DFT results

Task: estimate the r2SCAN+rVV10 result for trigonal silicon nitride (10-10)/hexagonal tungsten carbide (10-11) (remark: an idealized interface; this method failed its lab check).
Answer: frozen-ion inverse interfacial capacitance -2.2 m²/F and interface contribution to EOT (frozen ions) -0.8 angstrom

Q: What does r2SCAN+rVV10 give for epitaxial SrF2 on Si(111) (remark: an idealized interface; not checked against measurements)?
A: The frozen-ion inverse interfacial capacitance is 3.0 m²/F and the interface contribution to EOT (frozen ions) is 1.0 angstrom.

Task: estimate the r2SCAN+rVV10 result for tetragonal hafnium oxide (001)/hexagonal tungsten carbide (10-10) (remark: an idealized interface; this method failed its lab check).
Answer: frozen-ion inverse interfacial capacitance -0.5 m²/F and interface contribution to EOT (frozen ions) -0.2 angstrom

Q: What does r2SCAN+rVV10 give for cubic barium zirconate (100)/hexagonal titanium(10-10) (remark: an idealized interface; this method failed its lab check)?
A: The frozen-ion inverse interfacial capacitance is -2.7 m²/F and the interface contribution to EOT (frozen ions) is -0.9 angstrom.

Q: What does r2SCAN+rVV10 give for cubic SiC2N4(111) (distorted by relaxation)/hexagonal cobalt(10-10) (remark: an idealized interface; this method failed its lab check)?
A: The frozen-ion inverse interfacial capacitance is -4.0 m²/F and the interface contribution to EOT (frozen ions) is -1.4 angstrom.

Q: What does r2SCAN+rVV10 give for Pbam PbZrO3(001), distorted by relaxation, on Fm-3m Al(100) (remark: carriers leaked into the film; an idealized interface; this method failed its lab check)?
A: The frozen-ion inverse interfacial capacitance is -2.1 m²/F and the interface contribution to EOT (frozen ions) is -0.7 angstrom.

Q: What does r2SCAN+rVV10 give for cubic barium fluoride (111)/cubic tantalum carbide (100) (remark: an idealized interface; this method failed its lab check)?
A: The frozen-ion inverse interfacial capacitance is 0.5 m²/F and the interface contribution to EOT (frozen ions) is 0.2 angstrom.

Task: estimate the r2SCAN+rVV10 result for hexagonal boron nitride (0001)/ML molybdenum diselenide (remark: an idealized interface; this method failed its lab check).
Answer: frozen-ion inverse interfacial capacitance 8.6 m²/F and interface contribution to EOT (frozen ions) 3.0 angstrom

Task: estimate the r2SCAN+rVV10 result for tetragonal Zr3GeO8(001)/fcc copper(100) (remark: an idealized interface; this method failed its lab check).
Answer: frozen-ion inverse interfacial capacitance -0.5 m²/F and interface contribution to EOT (frozen ions) -0.2 angstrom

Task: estimate the r2SCAN+rVV10 result for perovskite yttrium scandate (100)/bcc tungsten(110) (remark: carriers leaked into the film; an idealized interface; this method failed its lab check).
Answer: frozen-ion inverse interfacial capacitance -1.8 m²/F and interface contribution to EOT (frozen ions) -0.6 angstrom

Q: What does r2SCAN+rVV10 give for trigonal silica(10-10)/ML molybdenum disulfide (remark: an idealized interface; this method failed its lab check)?
A: The frozen-ion inverse interfacial capacitance is 5.2 m²/F and the interface contribution to EOT (frozen ions) is 1.8 angstrom.

Task: estimate the r2SCAN+rVV10 result for trigonal magnesium hydroxide (0001)/hexagonal cobalt(0001) (remark: an idealized interface; this method failed its lab check).
Answer: frozen-ion inverse interfacial capacitance 0.7 m²/F and interface contribution to EOT (frozen ions) 0.2 angstrom